Al<sub>2</sub>O<sub>3</sub> (amorphous, 7.2 surface OH per nm²), O atom (in CO2; bonded to C, and to Al of the surface) of reacted CO2 (turned into CHO3 (with OH from the slab, on Al)), θ = 0.90 nm⁻² by r2SCAN ΔSCF on r2SCAN+rVV10 geometries (remark: one small patch, and a learned potential made the glass; the surface is metastable, as it has a lower form; other products may be lower) → binding energy E<sub>b</sub> of the oxygen 1s level with respect to the vacuum level of the surface without adsorbates (calibrated to one measured line) 537.73 eV, O 1s binding energy shift relative to the substrate peak 1.69 eV, initial-state part of BE(O 1s) − BE(substrate O 1s) 0.96 eV, final-state (screening) contribution to the O 1s binding energy shift from the substrate line 0.73 eV